Relaxed structures from a DFT study of interstitial C at the C core of the Lomer edge dislocation in SiC (F-43m)

They can include metastable forms and reference structures, such as a clean host or a free molecule. Learned potentials proposed many of the starting structures, and made any amorphous part.

The defect in the dipole's cell (C281Si280, charge +1, net moment 1 μB), relaxed in r2SCAN:
561
Lattice="15.3561 -15.482 -1.5404 15.3562 15.482 1.5401 0 0 12.3218" pbc="T T T"
Si 15.32 -13.821 0
C 13.918 -12.656 -0.001
C 16.972 -12.724 0
Si 15.747 -9.399 0
Si 18.829 -9.441 -0.001
Si 12.736 -9.325 0
Si 9.73 -9.211 0.001
C 14.275 -8.268 0
C 17.314 -8.303 -0.001
C 20.435 -8.348 -0.002
C 8.19 -8.199 0.002
C 11.271 -8.212 0.001
Si 6.653 -5.164 0.001
Si 9.725 -5.164 0.001
Si 12.729 -5.075 0.001
Si 15.72 -4.992 0.002
Si 18.807 -4.949 0
Si 21.985 -4.878 -0.02
Si 25.185 -4.935 0.012
C 8.189 -4.178 0.001
C 5.184 -4.06 0.001
C 11.194 -4.06 0.001
C 14.156 -3.906 0.001
C 17.2 -3.856 0
C 20.329 -3.761 -0.016
C 26.79 -3.807 -0.002
C 23.627 -3.746 0.012
Si 7.037 -1.04 0.001
Si 9.333 -1.04 0.001
Si 4.183 -0.677 0
Si 12.183 -0.675 0.001
Si 1.139 -0.582 0
Si 15.219 -0.575 0.004
Si 18.291 -0.488 0.02
Si 28.755 -0.516 0.001
Si 25.567 -0.373 0.001
Si 21.385 -0.218 0.121
C 15.071 -14.908 1.539
Si 14.076 -11.567 1.54
Si 17.126 -11.631 1.54
C 18.762 -10.558 1.539
C 15.665 -10.491 1.54
C 12.677 -10.381 1.54
Si 8.19 -7.186 1.542
Si 11.272 -7.19 1.541
Si 14.284 -7.2 1.541
Si 17.322 -7.192 1.539
Si 20.437 -7.198 1.536
Si 23.55 -7.209 1.537
C 6.644 -6.179 1.542
C 9.735 -6.179 1.541
C 12.776 -6.121 1.541
C 15.784 -6.083 1.541
C 18.867 -6.068 1.538
C 21.993 -6.021 1.53
Si 8.187 -3.175 1.541
Si 5.254 -3.018 1.541
Si 11.12 -3.018 1.541
Si 14.03 -2.821 1.541
Si 17.078 -2.754 1.543
Si 26.854 -2.675 1.537
Si 20.231 -2.649 1.542
Si 23.57 -2.523 1.52
C 6.772 -2.049 1.541
C 9.602 -2.048 1.541
C 3.934 -1.758 1.54
C 12.439 -1.757 1.54
C 15.451 -1.666 1.541
C 18.536 -1.599 1.542
C 28.54 -1.615 1.537
C 21.729 -1.454 1.537
C 25.332 -1.486 1.533
Si 6.236 1.436 1.54
Si 10.133 1.436 1.54
Si 3.052 1.598 1.54
Si 13.314 1.602 1.542
Si 16.394 1.676 1.548
Si 27.654 1.754 1.54
Si 24.827 2.072 1.539
C 8.187 2.41 1.54
C 4.782 2.657 1.54
C 11.589 2.657 1.54
C 14.75 2.762 1.543
C 26.382 3.036 1.538
C 23.546 3.321 1.542
Si 6.624 5.946 1.538
Si 9.758 5.942 1.539
Si 12.909 6.034 1.541
Si 15.984 6.087 1.544
Si 18.994 6.165 1.545
Si 22.005 6.274 1.543
C 8.193 7.111 1.538
C 11.309 7.121 1.541
C 14.422 7.175 1.542
C 17.457 7.217 1.543
C 20.463 7.272 1.543
Si 19.005 10.407 1.541
Si 12.944 10.517 1.542
Si 16.016 10.488 1.541
C 14.538 11.617 1.539
C 17.578 11.574 1.54
Si 19.392 1.804 1.575
Si 22.245 2.107 1.556
C 17.787 2.852 1.555
C 20.688 3.06 1.551
Si 15.318 -13.822 3.079
C 13.918 -12.656 3.08
C 16.972 -12.725 3.08
Si 15.748 -9.398 3.08
Si 18.829 -9.439 3.079
Si 12.737 -9.325 3.081
Si 9.731 -9.211 3.083
C 14.275 -8.268 3.081
C 17.314 -8.302 3.079
C 20.434 -8.345 3.077
C 8.191 -8.198 3.083
C 11.271 -8.211 3.082
Si 6.652 -5.163 3.082
Si 9.726 -5.163 3.082
Si 12.732 -5.074 3.081
Si 15.726 -4.989 3.081
Si 18.815 -4.943 3.08
Si 21.966 -4.869 3.073
Si 25.131 -4.88 3.076
C 8.189 -4.178 3.081
C 5.181 -4.06 3.081
C 11.196 -4.06 3.081
C 14.16 -3.906 3.081
C 17.208 -3.857 3.081
C 20.333 -3.782 3.075
C 26.757 -3.795 3.077
C 23.545 -3.681 3.067
Si 7.038 -1.04 3.081
Si 9.335 -1.04 3.081
Si 4.18 -0.677 3.08
Si 12.191 -0.676 3.081
Si 1.131 -0.584 3.08
Si 15.238 -0.579 3.082
Si 18.338 -0.505 3.087
Si 28.741 -0.518 3.079
Si 21.534 -0.354 3.095
Si 25.544 -0.366 3.079
C 5.899 0.378 3.08
C 10.474 0.378 3.08
C 2.802 0.515 3.08
C 13.569 0.517 3.081
C 16.652 0.582 3.083
C 19.743 0.687 3.09
C 27.329 0.667 3.078
C 22.719 1.069 3.083
C 24.358 1.06 3.082
Si 8.187 3.578 3.08
Si 4.909 3.763 3.08
Si 11.465 3.761 3.081
Si 14.602 3.853 3.084
Si 17.644 3.933 3.092
Si 20.605 4.11 3.09
Si 26.478 4.092 3.08
Si 23.547 4.287 3.084
C 6.597 4.787 3.079
C 9.778 4.784 3.08
C 12.97 4.92 3.082
C 16.06 4.999 3.086
C 19.05 5.112 3.087
C 22.016 5.268 3.084
C 25.076 5.265 3.082
Si 11.315 8.262 3.084
Si 14.416 8.284 3.083
Si 17.45 8.285 3.083
Si 20.463 8.294 3.083
C 9.765 9.426 3.089
C 12.878 9.398 3.082
C 15.951 9.397 3.082
C 18.959 9.361 3.082
Si 14.649 12.72 3.08
Si 17.698 12.659 3.081
C 16.275 13.811 3.08
C 15.072 -14.908 4.62
Si 14.076 -11.567 4.62
Si 17.126 -11.631 4.619
C 18.763 -10.557 4.619
C 15.666 -10.49 4.62
C 12.676 -10.381 4.622
Si 8.19 -7.185 4.623
Si 11.272 -7.19 4.622
Si 14.285 -7.199 4.621
Si 17.323 -7.191 4.62
Si 20.436 -7.197 4.618
Si 23.545 -7.204 4.616
C 6.643 -6.178 4.622
C 9.736 -6.178 4.622
C 12.777 -6.12 4.621
C 15.785 -6.082 4.621
C 18.865 -6.07 4.619
C 21.99 -6.025 4.616
Si 8.188 -3.175 4.621
Si 5.253 -3.017 4.621
Si 11.122 -3.017 4.621
Si 14.035 -2.821 4.621
Si 17.087 -2.755 4.621
Si 20.247 -2.662 4.62
Si 26.842 -2.67 4.617
Si 23.551 -2.533 4.616
C 6.772 -2.049 4.621
C 9.603 -2.048 4.621
C 3.933 -1.759 4.621
C 12.442 -1.758 4.621
C 15.458 -1.668 4.622
C 18.551 -1.606 4.623
C 28.535 -1.615 4.619
C 21.765 -1.478 4.625
C 25.323 -1.484 4.617
Si 6.235 1.436 4.62
Si 10.136 1.435 4.62
Si 3.051 1.598 4.62
Si 13.321 1.599 4.621
Si 16.408 1.668 4.623
Si 19.427 1.769 4.627
Si 27.653 1.754 4.619
Si 22.252 2.089 4.623
Si 24.832 2.08 4.622
C 8.186 2.41 4.62
C 4.782 2.657 4.62
C 11.592 2.655 4.62
C 14.758 2.758 4.622
C 17.807 2.836 4.625
C 26.386 3.04 4.621
C 20.698 3.051 4.626
C 23.545 3.318 4.624
Si 6.623 5.948 4.619
Si 9.754 5.944 4.619
Si 12.907 6.036 4.622
Si 15.982 6.089 4.624
Si 18.994 6.168 4.625
Si 22.006 6.275 4.624
C 8.188 7.115 4.618
C 11.305 7.122 4.622
C 14.419 7.176 4.622
C 17.455 7.218 4.623
C 20.464 7.273 4.624
Si 19.001 10.409 4.622
Si 12.921 10.529 4.62
Si 16.007 10.491 4.621
C 14.523 11.619 4.62
C 17.572 11.574 4.621
Si 15.321 -13.82 6.159
C 13.919 -12.656 6.16
C 16.973 -12.724 6.16
Si 15.747 -9.398 6.16
Si 18.829 -9.44 6.16
Si 12.736 -9.325 6.162
Si 9.73 -9.211 6.163
C 14.275 -8.268 6.161
C 17.314 -8.303 6.16
C 20.435 -8.346 6.159
C 8.19 -8.198 6.163
C 11.271 -8.211 6.162
Si 6.652 -5.163 6.162
Si 9.726 -5.163 6.162
Si 12.732 -5.074 6.161
Si 15.726 -4.989 6.161
Si 18.816 -4.945 6.159
Si 21.969 -4.872 6.16
Si 25.135 -4.885 6.154
C 8.189 -4.177 6.162
C 5.181 -4.06 6.162
C 11.196 -4.059 6.162
C 14.161 -3.906 6.162
C 17.21 -3.857 6.162
C 20.335 -3.784 6.162
C 26.759 -3.796 6.157
C 23.549 -3.687 6.16
Si 7.038 -1.039 6.161
Si 9.336 -1.04 6.161
Si 4.181 -0.677 6.161
Si 12.192 -0.677 6.161
Si 1.132 -0.584 6.16
Si 15.239 -0.58 6.161
Si 18.34 -0.508 6.16
Si 28.742 -0.518 6.158
Si 21.541 -0.359 6.157
Si 25.547 -0.368 6.156
C 5.899 0.378 6.16
C 10.474 0.378 6.161
C 2.802 0.515 6.16
C 13.57 0.517 6.161
C 16.655 0.58 6.163
C 19.747 0.681 6.167
C 27.331 0.667 6.159
C 22.722 1.066 6.164
C 24.36 1.059 6.163
Si 8.187 3.578 6.159
Si 4.909 3.763 6.159
Si 11.465 3.76 6.159
Si 14.604 3.852 6.16
Si 17.648 3.929 6.16
Si 20.606 4.108 6.161
Si 26.478 4.092 6.163
Si 23.546 4.285 6.163
C 6.597 4.787 6.159
C 9.777 4.783 6.158
C 12.972 4.917 6.159
C 16.062 4.995 6.161
C 19.051 5.11 6.163
C 22.016 5.267 6.164
C 25.076 5.264 6.163
Si 11.303 8.275 6.157
Si 14.411 8.287 6.161
Si 17.447 8.287 6.162
Si 20.462 8.295 6.163
C 9.746 9.448 6.155
C 12.869 9.404 6.159
C 15.947 9.398 6.161
C 18.957 9.362 6.162
Si 14.643 12.721 6.16
Si 17.696 12.659 6.161
C 16.272 13.81 6.16
C 15.078 -14.906 7.699
Si 14.075 -11.567 7.7
Si 17.126 -11.632 7.7
C 18.762 -10.558 7.7
C 15.665 -10.491 7.7
C 12.675 -10.382 7.702
Si 8.19 -7.185 7.702
Si 11.272 -7.19 7.702
Si 14.284 -7.199 7.701
Si 17.322 -7.193 7.7
Si 20.439 -7.199 7.7
Si 23.554 -7.213 7.695
C 6.644 -6.179 7.702
C 9.735 -6.179 7.702
C 12.777 -6.12 7.701
C 15.785 -6.083 7.701
C 18.867 -6.071 7.7
C 21.998 -6.024 7.702
Si 8.188 -3.175 7.702
Si 5.254 -3.018 7.702
Si 11.121 -3.018 7.702
Si 14.032 -2.821 7.701
Si 17.08 -2.756 7.7
Si 20.237 -2.659 7.698
Si 26.86 -2.677 7.697
Si 23.589 -2.543 7.707
C 6.773 -2.048 7.701
C 9.603 -2.048 7.701
C 3.935 -1.758 7.701
C 12.44 -1.757 7.702
C 15.454 -1.666 7.703
C 18.542 -1.603 7.705
C 28.543 -1.615 7.7
C 21.746 -1.471 7.722
C 25.339 -1.488 7.699
Si 6.236 1.436 7.7
Si 10.134 1.436 7.7
Si 3.053 1.598 7.7
Si 13.316 1.601 7.7
Si 16.398 1.672 7.698
Si 19.404 1.791 7.684
Si 27.656 1.755 7.698
Si 22.247 2.1 7.693
Si 24.828 2.069 7.706
C 8.187 2.41 7.699
C 4.782 2.658 7.7
C 11.59 2.656 7.7
C 14.753 2.759 7.701
C 17.795 2.842 7.699
C 26.382 3.034 7.705
C 20.691 3.054 7.702
C 23.546 3.316 7.707
Si 6.623 5.947 7.698
Si 9.755 5.943 7.697
Si 12.908 6.034 7.696
Si 15.984 6.087 7.7
Si 18.994 6.166 7.702
Si 22.004 6.275 7.703
C 8.189 7.113 7.696
C 11.307 7.12 7.692
C 14.421 7.174 7.699
C 17.456 7.217 7.702
C 20.463 7.273 7.703
Si 19.001 10.409 7.702
Si 12.923 10.527 7.698
Si 16.007 10.491 7.701
C 14.524 11.619 7.7
C 17.572 11.574 7.701
Si 21.404 -0.244 9.13
Si 15.32 -13.82 9.24
C 13.917 -12.657 9.24
C 16.972 -12.725 9.24
Si 15.747 -9.399 9.241
Si 18.829 -9.441 9.24
Si 12.736 -9.325 9.241
Si 9.73 -9.21 9.242
C 14.275 -8.268 9.241
C 17.314 -8.304 9.241
C 20.435 -8.348 9.239
C 8.189 -8.199 9.243
C 11.271 -8.211 9.242
Si 6.653 -5.164 9.242
Si 9.726 -5.164 9.242
Si 12.73 -5.075 9.242
Si 15.722 -4.992 9.241
Si 18.81 -4.954 9.238
Si 25.191 -4.941 9.209
C 8.189 -4.178 9.242
C 5.184 -4.06 9.242
C 11.195 -4.06 9.242
C 14.158 -3.906 9.242
C 17.204 -3.856 9.244
C 20.338 -3.773 9.246
C 23.65 -3.76 9.208
C 26.797 -3.811 9.234
Si 7.038 -1.04 9.242
Si 9.334 -1.04 9.241
Si 4.184 -0.677 9.241
Si 12.185 -0.675 9.241
Si 1.14 -0.582 9.24
Si 15.222 -0.576 9.24
Si 18.294 -0.496 9.232
Si 28.758 -0.516 9.237
Si 25.578 -0.373 9.231
C 5.9 0.379 9.241
C 10.471 0.379 9.241
C 2.805 0.516 9.241
C 13.561 0.519 9.241
C 16.635 0.588 9.242
C 19.691 0.714 9.232
C 27.339 0.666 9.238
C 22.692 1.067 9.248
Si 8.187 3.578 9.239
Si 4.909 3.763 9.24
Si 11.465 3.761 9.239
Si 14.601 3.853 9.24
Si 17.645 3.93 9.241
Si 20.603 4.108 9.243
Si 26.476 4.091 9.243
Si 23.544 4.287 9.244
C 6.598 4.786 9.239
C 9.778 4.784 9.238
C 12.97 4.919 9.239
C 16.06 4.996 9.241
C 19.049 5.11 9.243
C 22.013 5.266 9.243
C 25.074 5.264 9.243
Si 11.318 8.258 9.229
Si 14.418 8.283 9.238
Si 17.45 8.284 9.242
Si 20.463 8.294 9.243
C 9.773 9.417 9.219
C 12.88 9.396 9.235
C 15.952 9.396 9.24
C 18.959 9.361 9.242
Si 14.652 12.72 9.24
Si 17.699 12.659 9.241
C 16.276 13.811 9.241
Si 21.996 -4.881 9.25
C 24.344 1.032 9.25
C 15.077 -14.907 10.781
Si 14.075 -11.568 10.781
Si 17.125 -11.632 10.781
C 18.762 -10.558 10.78
C 15.665 -10.491 10.781
C 12.675 -10.382 10.781
Si 8.19 -7.186 10.783
Si 11.272 -7.19 10.782
Si 14.284 -7.2 10.782
Si 17.321 -7.195 10.781
Si 20.437 -7.203 10.779
C 6.644 -6.179 10.783
C 9.735 -6.179 10.782
C 12.776 -6.121 10.782
C 15.784 -6.083 10.782
C 18.867 -6.071 10.781
C 22.001 -6.035 10.777
Si 8.187 -3.176 10.782
Si 5.257 -3.018 10.782
Si 11.116 -3.018 10.782
Si 14.016 -2.822 10.782
Si 17.03 -2.757 10.784
Si 20.048 -2.686 10.766
Si 23.997 -2.723 10.759
Si 26.966 -2.688 10.776
C 6.774 -2.048 10.782
C 9.6 -2.048 10.782
C 3.941 -1.758 10.782
C 12.431 -1.756 10.782
C 15.428 -1.662 10.783
C 18.466 -1.586 10.787
C 28.593 -1.614 10.779
C 25.498 -1.51 10.772
C 21.346 -1.244 10.822
Si 6.236 1.436 10.781
Si 10.132 1.437 10.781
Si 3.053 1.599 10.781
Si 13.312 1.602 10.782
Si 16.39 1.675 10.784
Si 19.396 1.798 10.794
Si 27.653 1.754 10.78
Si 22.238 2.099 10.786
Si 24.819 2.069 10.784
C 8.187 2.41 10.78
C 4.782 2.657 10.781
C 11.588 2.657 10.781
C 14.749 2.761 10.782
C 17.789 2.844 10.785
C 26.377 3.031 10.782
C 20.686 3.055 10.786
C 23.539 3.316 10.782
Si 6.625 5.945 10.779
Si 9.758 5.942 10.778
Si 12.909 6.034 10.779
Si 15.984 6.086 10.782
Si 18.993 6.165 10.784
Si 22.004 6.274 10.784
C 8.194 7.111 10.777
C 11.31 7.119 10.776
C 14.423 7.174 10.78
C 17.457 7.216 10.782
C 20.463 7.272 10.783
Si 19.005 10.407 10.782
Si 12.947 10.516 10.775
Si 16.018 10.487 10.78
C 14.54 11.617 10.78
C 17.579 11.574 10.782
C 22.584 -1.67 10.923
C 5.9 0.379 12.322
C 10.47 0.379 12.322
C 2.805 0.516 12.322
C 13.559 0.52 12.323
C 16.63 0.59 12.326
C 27.336 0.666 12.32
C 24.342 1.038 12.32
C 22.687 1.081 12.325
Si 8.187 3.578 12.321
Si 4.909 3.762 12.321
Si 11.465 3.761 12.321
Si 14.6 3.854 12.324
Si 17.643 3.932 12.329
Si 20.602 4.109 12.329
Si 26.476 4.091 12.321
Si 23.543 4.286 12.323
C 6.598 4.786 12.32
C 9.779 4.784 12.32
C 12.97 4.92 12.322
C 16.059 4.997 12.324
C 19.048 5.111 12.326
C 22.013 5.267 12.324
C 25.074 5.264 12.322
Si 8.203 8.266 12.318
Si 11.321 8.259 12.319
Si 14.421 8.282 12.321
Si 17.452 8.284 12.323
Si 20.463 8.293 12.324
C 9.775 9.423 12.315
C 12.884 9.396 12.32
C 15.954 9.396 12.322
C 18.96 9.361 12.323
Si 14.684 12.718 12.32
Si 17.71 12.659 12.322
C 16.293 13.812 12.321
C 19.67 0.739 12.364
